Computed values

Calculations on tetragonal Ti₂VSi₂ in P4/mbm with DFT (r2SCAN) yield an a-axis lattice constant of 6.446 angstrom, a unit-cell edge length c of 3.473 angstrom, a ρ of 4.668 g cm⁻³, a mean NN distance of 2.453 angstrom, a smallest first-neighbour distance of titanium of 2.507 angstrom and a first-shell Ti bond distance (max.) of 2.622 angstrom. Calculations on Ti3MnFe2 in P4/mmm with DFT-PBEsol yield a formation energy of -0.4 eV atom⁻¹. With HSE12s, we obtain for cubic RuCoGaGe in F4̄3m a density of states N(E) averaged over approximately E_F ± 0.2 eV of 0.176 states/eV per atom and an average band velocity magnitude at E_F of 2.798 10⁵ m/s. With hybrid DFT (HSE06), we obtain for tetragonal CaPdAl₆ in P4/mmm (-1.6% biaxial strain in the (001) plane) (remark: doubtful) an E(ε) − E(0) of 3.774 meV atom⁻¹. Calculations on tetragonal Mg₃ZrRh₄ in P4/mmm with r2SCAN+rVV10 yield a V/N of 15 A^3/atom. With DFT (r2SCAN), we obtain for orthorhombic LaNi₄Sn in Cmmm (remark: without LO-TO splitting) a highest optical phonon frequency at Γ of 275 cm-1. Calculations on orthorhombic NiAgSn₈ in C222 with DFT-PBEsol yield a softest optical mode frequency at q = 0 (negative if unstable) of 37.07 cm-1. Calculations on triclinic Zn₂Pb₂BiAsSb₂ in P1 with r2SCAN+rVV10 yield a formation energy of 0.0 eV atom⁻¹. With DFT (r2SCAN), we obtain for trigonal NbHf₅C₆ in P3̄m1 a ρ of 11.93 g cm⁻³, a mean NN distance of 2.296 angstrom, an a-axis lattice constant of 3.260 angstrom, a unit-cell edge length c of 15.98 angstrom and an average distance from the Hf site to its 6 nearest neighbors of 2.313 angstrom. With DFT (r2SCAN), we obtain for ZrNbSi2As2 in P4mm (on the lattice of TiNbSi2As2) a density of states N(E) averaged over approximately E_F ± 0.2 eV of 0.250 states/eV per atom, a polarization-averaged intraband plasma energy of 3.920 eV, an intraband plasma energy for polarisation parallel to the basal plane of 4.491 eV, an intraband plasma frequency ω_p (E ∥ c) of 2.399 eV, a direction-averaged ρλ of 19.58 10⁻¹⁶ Ω m² and a product of resistivity and electron mean free path in the ab plane of 15.14 10⁻¹⁶ Ω m². Calculations on rhombohedral Sr₂PtRh₃ in R3̄m with DFT-PBEsol yield an elastic stiffness c33 of 222.0 GPa, an elastic stiffness c44 of 59.09 GPa, a polarization-averaged intraband plasma energy of 4.201 eV, an intraband plasma energy for polarisation parallel to the basal plane of 4.199 eV, an intraband plasma frequency ω_p (E ∥ c) of 4.204 eV and a direction-averaged ρλ of 12.82 10⁻¹⁶ Ω m². Calculations on tetragonal Co₄Zn in I4/m (at 4 GPa) with DFT (r2SCAN) yield an a-axis lattice constant of 5.582 angstrom, a unit-cell edge length c of 3.537 angstrom, a ρ of 9.072 g cm⁻³, a mean NN distance of 2.457 angstrom, a smallest first-neighbour distance of zinc of 2.502 angstrom and a first-shell Zn bond distance (max.) of 2.516 angstrom. Calculations on cubic CrGe in P2₁3 (+1% biaxial strain in the (001) plane) with DFT (r2SCAN) yield a softest optical mode frequency at q = 0 (negative if unstable) of 116.5 cm-1. With PET-OMAD-S (machine-learned potential), we obtain for rhombohedral MgHg₃S₃Se in R3m a V/N of 25 A^3/atom. Calculations on orthorhombic In₂Al₂NP₃ in Pmm2 with GFN1-xTB (tight binding) (remark: without LO-TO splitting) yield a highest optical phonon frequency at Γ of 450 cm-1. Calculations on Rb2Cu2HfS4 in C222 (+3% uniaxial strain along [001], other dimensions held) with PET-MAD-S 1.6 (machine-learned potential) (remark: without LO-TO splitting) yield a highest optical phonon frequency at Γ of 384 cm-1. Calculations on orthorhombic Nb₂S₅ in Fdd2 with AM05 (remark: doubtful: it includes the strain energy of another functional's geometry) yield a formation energy of -0.5 eV atom⁻¹. Calculations on InGaB2P3Sb in Cm with MACE-MPA-0 (machine-learned potential) (remark: doubtful: it relaxed to a cell whose proportions differ from the given one's by over 8%) yield an arithmetic mean of the Voigt and Reuss shear moduli of 26.04 GPa, a Young's modulus (Voigt–Reuss–Hill average) of 69.85 GPa, a Poisson's ratio (Hill) of 0.341, a H_V (empirical estimate) of 3.932 GPa, a longitudinal acoustic velocity (polycrystalline average) of 4.764 km/s and a transverse sound velocity v_t of the polycrystalline aggregate of 2.340 km/s. Calculations on GaIn4P2As3 in Imm2 with DFT (r2SCAN) yield an average electron effective mass of 0.04 m_0. With DFT (r2SCAN), we obtain for orthorhombic ScInZnSe₃ in Cmcm (remark: without LO-TO splitting) a highest optical phonon frequency at Γ of 262 cm-1. With Stillinger-Weber (force field), we obtain for ZnHg3Te4 in Amm2 a V/N of 32 A^3/atom. With DD-r2SCANH, we obtain for monoclinic Au₂Al₂Se₃Te in C2 a theoretical minimum direct energy gap of 2.097 eV. In the lab, unstrained Mn3Ge (D0_19, P63/mmc) shows an ordered moment of 2.4 μB (for Mn, 77 K, composition Mn3.4Ge). Calculations on D019 Mn₃Ge (+2.4% biaxial strain in the (0001) plane) with hybrid DFT (HSE06) yield a density of states N(E) averaged over approximately E_F ± 0.2 eV of 0.469 states/eV per atom, a degree of spin polarisation around E_F of -56.64 %, a largest local magnetic moment (spin contribution) of 4.288 μ_B, an E(ε) − E(0) of 8.455 meV atom⁻¹ and an avg. in-plane stress (+ = tension) of 3.296 GPa. With hybrid DFT (HSE06), we obtain for tetragonal RbNa₂CuO₂ in I4/mmm a theoretical minimum direct energy gap of 3.898 eV. Calculations on MgZn3Se2Te2 in Pm (on the lattice of CdZn3Se2Te2) with DD-r2SCANH yield a theoretical minimum direct energy gap of 2.179 eV. Calculations on half-Heusler TiIrAs in F4̄3m (-0.5% biaxial strain in the (001) plane) with DFT-PBEsol yield a V/N of 17 A^3/atom. Calculations on tetragonal MgSeO₄ in I4̄ with HISS (remark: without LO-TO splitting) yield a highest optical phonon frequency at Γ of 1005 cm-1. With PBEsol+D3(BJ), we obtain for rhombohedral BaSrPCl in R3m (remark: doubtful) a hole conductivity effective mass (directional harmonic mean) of 0.779 m_0. Calculations on monoclinic B₄AsP₃ in Cm with RPA@r2SCAN yield a formation energy of -0.4 eV atom⁻¹. With DFT (r2SCAN), we obtain for hexagonal Pd₂Cu in P6₃/mmc a ρ(300 K) of 7 μΩ-cm. With DFT (r2SCAN), we obtain for triclinic InAu₂AsS₄ in P1 an average electron effective mass of 0.69 m_0. With DFT (LDA), we obtain for triclinic CaAlGa₃O₇ in P1 (remark: doubtful: it includes the strain energy of another functional's geometry) a ΔH_mix relative to CaGa₄O₇ (C2/c) and CaAl₄O₇ (C2/c) of 2.786 meV atom⁻¹.